Computed values

At the MACE-MPA-0 (machine-learned potential) level, the neutral H_i defect in Y2Pt4Ge3Si (P-4m2) (30-atom cell, from the pure elements) (remark: doubtful) shows an E_f of 0.4 eV.

At the DFT-PBEsol level, a neutral Au vacancy (site 3 of 3) in Pd3Au2Al (C2/m) (36-atom cell, from the pure elements) shows an E_f of 1.4 eV.

According to r2SCAN+D3(BJ)-ATM, a neutral F vacancy in Sr3SeF3 (R-3) (28-atom cell, from the pure elements) (remark: doubtful: it includes the strain energy of another functional's geometry) has an E_f of 6.5 eV.

According to DFT-HSE06, the neutral Vac_Rh defect (next to 8 Rh and 4 V) in VRh6Ga (P4/mmm) (32-atom cell, from the pure elements) (remark: doubtful: it includes the strain energy of another functional's geometry) has an E_f of 2.7 eV.

At the DFT-HSE06 level, the neutral V_Si defect (site 2 of 2) in NaPd3Si2 (Imm2) (36-atom cell, from the pure elements) (remark: doubtful: it includes the strain energy of another functional's geometry) shows an E_f of 2.3 eV.

According to DFT-PBEsol, the neutral V_C defect (next to 5 Nb and 1 Ta) in TiNb4TaC6 (P1) (36-atom cell, from the pure elements) has an E_f of 0.1 eV.

At the DFT-r2SCAN level, the neutral Ge_Cu defect (4-fold site) in La2Cu3Ga4Ge (P-4m2) (40-atom cell, from the pure elements) shows an E_f of -0.1 eV.

According to DFT-r2SCAN, the neutral V_La defect in MgLaAu4Zn2 (R-3m) (32-atom cell, from the pure elements) has an E_f of 4.4 eV.

At the DFT-r2SCAN level, the neutral As_Te defect (6-fold site) in a sheet of As2Te3 (arsenic(III) telluride) (35-atom cell, As-rich) (remark: doubtful: the cells may differ in a second way, such as a distortion that only some of them made, so their differences needn't come from the stated change) shows an E_f of 0.7 eV.

According to SevenNet-l3i5 (machine-learned potential), the neutral V_Al defect (site 2 of 3) in Ti2Cu3Al3 (Pmmm) (32-atom cell, from the pure elements) has an E_f of 2.5 eV.

According to DFT-r2SCAN, a neutral H interstitial in MgBiO3 (R-3) (70-atom cell, from the pure elements) has an E_f of -0.8 eV.

According to DFT-HSE06, a neutral Ag-on-Sn antisite in Ag2SnSiTe4 (Fmm2) (32-atom cell, from the pure elements) (remark: doubtful: it includes the strain energy of another functional's geometry) has an E_f of 0.3 eV.